Simulation summary

1. ZnPdSc (Cmcm): first-order quasi-harmonic phonons in HSE06 (with r2SCAN's k-mesh correction) V(300 K) from first-order QHA with HSE06 17.52 Å³ per atom, fraction of the positive contribution to thermal expansion canceled by modes with negative Grüneisen parameters at room temperature (HSE06) 1 %
2. CuAl2-type NiTa2 (I4/mcm), wavelength: 633, thickness: 10: r2SCAN, from the optical spectrum conduction-electron plasma energy 3.94 eV